First-principles data

We ran r2SCAN+rVV10 on Rb₂AgRhI₆ [P3̄m1, trigonal] (spin-paired calculation) and found that its formation energy per atom is -0.84 eV/atom.